Calculated properties

crystal	symmetry	system	method	remark	result
ordered Ge0.5Si0.5CrTe3	R3, no. 146	-	DFT-LDA	-	atomic volume 26.4 Å^3/atom
ScGaSb2	P3m1, no. 156	on the lattice of AlGaSb2	PET-OMAD-S (machine-learned potential)	without LO-TO splitting	highest Γ-point phonon frequency 263 cm⁻¹
VCr3F12	I4/mmm, no. 139	-	PBE+U	-	maximum site-projected spin moment 2.880 Bohr magnetons
hafnium carbide	Fm-3m, no. 225	on the lattice of TiC	DFT (PBE)	without LO-TO splitting	highest Γ-point phonon frequency 625 cm⁻¹